Calculated properties

Within PET-MAD-S 1.6 (machine-learned potential), AlBN2 in P3m1, No. 156 (-3% biaxial strain in the (0001) plane) is found to have a strain-induced change in total energy of 31.11 meV atom⁻¹ and a mean in-plane stress σ∥ (positive = tensile) of -21.60 GPa.